DFT results

Compound, Symmetry, experimental value, Method, Formation enthalpy [eV atom⁻¹]
BCu3S4, #215, -, DFT-r2SCAN, -0.4
C2CaHf3MgO3, #160, -, DFT-r2SCAN, -2.2
Be7Pd4Si, #166, -, DFT-r2SCAN, -0.4
defect chalcopyrite Ga2MnS4, -, -, DFT-r2SCAN, -0.9
Mg3N2, #166, "Mg3N2 (cubic, Ia-3): formation enthalpy = -461 kJ/mol", DFT-r2SCAN, -0.6
W4FeB4, C2/m, -, DFT-PBEsol, -0.5
F6NOP, #4, -, r2SCAN+rVV10, -2.1
CuBe4O4F, P-3m1, -, r2SCAN+U, -2.7
O12Si2W3, #15, -, r2SCAN+U, -2.4
AsBa2Sb3, #6, -, r2SCAN+rVV10, -0.9
GeIrS, #14, -, r2SCAN+rVV10, -0.5
Cu3Ga2Sc, #164, -, DFT-r2SCAN, -0.3
Cl3RbSn, #62, -, r2SCAN+rVV10, -1.7
Na2S3, #15, "Na2S3 (phase not stated): formation enthalpy = -103.4 kcal/mol, or -0.8968 eV/atom (298 K)", r2SCAN+rVV10, -0.8
OSc2, #164, -, DFT-PBEsol, -2.0
scheelite LaNbO4, -, -, DFT-r2SCAN, -3.4